Computed values

crystal & space group & functional & extinction coefficient κ (λ = 193 nm) \\
\hline
Ba2AuInO4 & P4/mmm, #123 & DFT-PBEsol & 1.063 \\